Computed values

crystal  case  functional  remark  activation barrier for the back reaction starting from separately adsorbed products [eV]
H2O* → OH* + H* on Ir(211) precovered with 14.6 F/nm²  1.09 nm² cell  optB88-vdW//rev-vdW-DF2  the same calculation in rev-vdW-DF2 missed its lab check on clean surfaces' barriers; the layer rearranges into a lower form than its reference; the layer rearranges into a higher form than its reference, and a lower one may exist; the layer has a lower arrangement that the search missed; the barrier may be too high, as the path starts above the reactants' lowest state  0.81
*MoOCl4 → *MoOCl3 + *Cl on Mo(110) predosed with chlorine to 8.0 atoms nm⁻²  1.12 nm² cell  optB88-vdW//rev-vdW-DF2  the same calculation in rev-vdW-DF2 missed its lab check on clean surfaces' barriers; the layer rearranges into a higher form than its reference, and a lower one may exist; only an estimate, as no saddle converged  0.44
elementary step Si3H8* ⟶ SiH3SiH2* + SiH3* on NbSi2(10-12) (Si termination) precovered with 3.9 N(CH3)2/nm²  1.53 nm² cell  r2SCAN+rVV10//rev-vdW-DF2  the same calculation in rev-vdW-DF2 missed its lab check on clean surfaces' barriers; the surface itself rearranges; the layer rearranges into a higher form than its reference, and a lower one may exist; an adsorbed state may be short-lived; only an estimate, as no saddle converged  1.72
dissociation of adsorbed SiCl2 into adsorbed SiCl and Cl on the F-covered, Si-terminated Mo3Si(110) surface (14.8 F nm⁻²)  1.35 nm² cell  RPBE//rev-vdW-DF2  the surface itself rearranges; the layer rearranges into a higher form than its reference, and a lower one may exist; the layer has a lower arrangement that the search missed; the barrier may be too high, as the path starts above the reactants' lowest state; counts from the reactant's rearranged layer; the top may be too high, as its layer is in a higher form than the reactant's; may include a further rebuilding of the surface; only an estimate, as no saddle converged  1.45
dissociation of adsorbed HCl into Cl* and H* on Rh(211) at a Cl precoverage of 5.6 nm⁻²  1.07 nm² cell  RPBE//rev-vdW-DF2  -  0.50